Calculated properties

Compound & Space group & Case & experiment & Method & Remark & Result \\
\hline
D022 TaAl3 & I4/mmm & (100) surface, 7.7 Å film & TaAl3 (phase not stated): work function = 3 eV (1500 K, approximate) & RPBE & - & work function 4.29 eV \\
Mg2 S3 Se3 Sn1 Zn3 & P31m, #157 & (10-10) face, 12.1 Å film & - & PBE & - & surface energy 0.21 J/m² \\
CrB-type niobium monoboride & Cmcm, #63 & substitutional N on the B site, 1 in 14 & - & PBEsol & - & substitution energy 1.66 eV \\
Co1 Mo1 Si1 & Pnma, #62 & - & - & PBE & - & lattice constant a 6.043 Å; lattice constant b 3.625 Å; lattice constant c 6.917 Å; density 8.019 g/cm³; mean distance to the nearest neighbour 2.354 Å; shortest distance between two atoms 2.264 Å \\
Hf2 Pd1 & I4/mmm, #139 & (110) face, 4.6 Å film & - & PBEsol & - & mean distance to the nearest neighbour 2.679 Å; distance between the film's outermost nuclei 2.200 Å; shortest distance between two atoms 2.679 Å \\
Al4TeSeS2 & - & neutral Te vacancy in a sheet, 32-atom cell & - & LAK & doubtful & ionization potential 5.58 eV \\
α-tin selenide & Pnma, #62 & - & formation enthalpy = -21.7 kcal/mol (298 K, hot-zone calorimetry) & rev-vdW-DF2 & - & energy of formation -0.47 eV per atom \\
Cd3 Mg1 & - & (0001)-cut slab, about 10 Å thick, with Na for the outermost Mg & - & PBEsol & - & mean distance to the nearest neighbour 3.053 Å; height between the outermost atoms 9.271 Å; distance from a replaced site to the nearest atom of the rest of the film 3.196 Å \\